formula & space group & case & theory & remark & result \\
\hline
β-Si3N4 & P63/m & C on Si's site next to P on Si's site, charge 0, C1 symmetry, local vibrational mode: the 2nd highest of 4, mostly of atoms other than the defect's P and C, in a phonon gap & HSE06 at r2SCAN's lattice & its lab check passed, but had no case like this & ν$_{harm}$ 835 cm^-1 \\
NiSi$_2$ & Fm$\bar{3}$m & unsupported (111) film with a thickness of 0.62 nm, made, 6 atomic planes, both sides ending in Si 0.78 Å above the adjacent Ni plane as cut, ordered Cl overlayer adsorbed on the upper side at 8 atoms nm⁻², current in the [10$\bar{1}$] direction at 300 K & r2SCAN meta-GGA & not checked against measurements; for the clean film: a slightly lower magnetic state may exist & ballistic conductance ratio G/G$_{clean}$ (same crystallographic direction) 1.10 \\
α-Al2O3 & R-3c & interstitial H next to interstitial O, charge 0, spin 1/2, about C1 symmetry, nucleus: O with 2 Al at 1.80 to 1.89 Å and 1 O at 1.86 Å, part of the defect and with the most spin & PBEsol on HSE06 geometries & this charge is never the stable one & ¹⁷O Fermi contact term -48.4 MHz; A$_{dip}$(¹⁷O) (A∥ = A$_{iso}$ + 2A_dip) -91.9 MHz; ¹⁷O quadrupolar coupling constant C$_Q$ -6.78 MHz; atomic spin population (Voronoi partitioning) 0.537 electrons \\
oxygen vacancy (V_O) in low-density amorphous InGaZnO$_4$ (ρ = 4.75 g/cm³) & - & number of atoms: 168, sample index: 3 & r2SCAN meta-GGA & a learned potential made the glass; not checked against measurements; the RPA puts such levels lower in energy & depth of the thermodynamic transition level ε(+2/0) below the CBM, using the most stable site for each charge -0.04 eV \\
reaction Ru(C2H5)Cp(CO)2(g) + 19/3 O3(g) → Ru(s) + 7 CO2(g) + 2 CO(g) + 5 H2O(g) & - & - & rev-vdW-DF2 & this method missed its lab check, putting depositions too far uphill & electronic energy of reaction -46.20 eV; Gibbs free energy of reaction at 200 °C and 1 bar partial pressure of each gas -50.46 eV; Gibbs free energy of reaction at 300 °C and 1 bar partial pressure of each gas -51.38 eV; Gibbs free energy of reaction at 400 °C and 1 bar partial pressure of each gas -52.29 eV \\
gas-phase reaction Al(C2H5)I2 → Al(C2H5)I + I & - & - & r2SCAN+rVV10//PBE0-D3(BJ) & not checked against measurements & reaction enthalpy Δ$_r$H at T = 298 K 331.8 kJ mol⁻¹ \\
reaction SiH3N(CH3)2* → N(CH3)2* + SiH3* on tetragonal MoSi2(112) & - & - & non-spin-polarized r2SCAN+rVV10//rev-vdW-DF2 & the same calculation in rev-vdW-DF2 missed its lab check; these minima needn't be the lowest & intrinsic forward barrier from the minimum immediately before the transition state 0.503 eV; reverse activation energy relative to the adjacent product-side local minimum 1.028 eV \\
Si-Si bond breaking by a pair of HF molecules in water for silicon modeled as a Si(SiH$_3$)$_2$(OH)-SiH$_3$ cluster & - & 1 M pre-complexed etchant, +3 explicit H2O, associative route & PBE0-D3(BJ)/SMD//B3LYP-D4 & this method missed its lab check; in ωB97M-V/SMD it lies below a neighboring minimum, so is no barrier from that side & ΔG(separated reactants → TS3) at 25 °C with 2 H transfers in TS3 87.9 kJ mol⁻¹ \\
WSi$_2$ & I4/mmm & Sn incorporated on the W sublattice (Sn$_{\mathrm{W}}$) & r2SCAN meta-GGA & not checked against measurements; may not be converged with the cell's size & dissolution energy of Sn with elemental bulk Sn and W as reference states 6.39 eV \\
alpha-quartz SiO2 & P3221 & Cr on Si's site, charge +1, spin 1/2, about C2 symmetry, nucleus: O with 2 Si at 1.60 to 1.62 Å, 3.54 Å from the atom with the most spin, mean of 2 alike & DD-PBE0 on HSE06 geometries & - & ¹⁷O Fermi contact term -0.99 MHz; A$_{dip}$(¹⁷O) (A∥ = A$_{iso}$ + 2A_dip) -0.41 MHz; ¹⁷O quadrupolar coupling constant C$_Q$ -5.45 MHz; atomic spin population (Voronoi partitioning) 0.001 electrons \\
pristine Cu(111) & - & (cyclopentadienyl)tris(dimethylamido)hafnium adsorbed on a full inhibitor layer of butylphosphonic acid (bound by BuPO3H2 → PC4H10O3* + ½ H2; 5.4 per nm²), lateral cell area: 1.48 nm² & r2SCAN+rVV10 & - & shortest hafnium–hydrogen distance, from the molecule to an inhibitor 3.52 Å; elevation of the precursor's Hf above the highest non-hydrogen atom of the undisturbed layer 3.9 Å; adsorbate net charge from Bader analysis 0.01 e \\
interstitially dissolved carbon just under the stepped (211) face of iridium & - & 1.4 C/nm², most stable site at depth ≤ 2.15 Å & rev-vdW-DF2 & this method missed its lab check on pure metals & C absorption energy relative to CH$_4$(g) − 2 H$_2$(g) (negative if exothermic) 2.40 eV; energy relative to the adsorbed state C* 1.19 eV \\